First-principles data

formula	case	functional	remark	O K-edge XANES onset energy at σ = 0.25 Mb [eV]	intensity-weighted mean energy of the O K-edge absorption (528–548 eV) [eV]	energy of the sole O K-edge XANES peak [eV]
amorphous InGaZnO4	mean spectrum of 8 random O atoms, defect-free, quenched sample 8, 1 eV broadening, energy scale calibrated to ZnO's measured peak	LAK with a full core hole on r2SCAN geometries	such values missed their lab check; a learned potential made the glass	532.15	538.70	534.5